First-principles data

B4PAsSb2 (space group Pmm2) by rev-vdW-DF2 → theoretical smallest direct gap 0.281 eV
V3S2Se3Te (space group Cm) by rVV10 → energy of formation -0.7 eV per atom
Cd2SnGeP4 (space group I-4) by GGA-PBEsol → energy of formation -0.1 eV per atom
SrRu2O6 (space group P-31m), -1.6% (10-10) biaxial strain by PET-MAD-S 1.6 (machine-learned potential) → volume 13 Å³ per atom
ZrVB4 (space group P6/mmm), superlattice with a 1 + 1 repeat by GGA-PBEsol (remark: doubtful: two programs disagree under PBEsol) → resistivity from phonons at 300 K (in the basal plane) 7.414 μΩ cm
NbPt2S2Se4 (space group P3m1) by rVV10 (remark: without LO-TO splitting) → top optical phonon 318 cm⁻¹
CuGeP2 (space group I-42d) by PBEsol+SOC → density of states within about 0.2 eV of the Fermi level 0.495 states/eV per atom
dolomite CaMgC2O6 (space group R-3) by LDA+U → theoretical smallest direct gap 5.415 eV
Zr2TiS3Se3 (space group R3) by PBEsol+SOC (remark: doubtful: the gap is so narrow that the bands may be crossed or inverted) → theoretical band gap 0.1 eV
Pd2Cu2InSn (space group I4mm), -0.8% biaxial strain in the (110) plane by r²SCAN (remark: without LO-TO splitting) → top optical phonon 206 cm⁻¹
Sr2LaNi (space group P4mm) by r²SCAN+rVV10 → volume 35 Å³ per atom
Zr5RuAl4 (space group P4/mmm) by rev-vdW-DF2 (remark: doubtful: it includes the strain energy of another functional's geometry) → energy of formation -0.5 eV per atom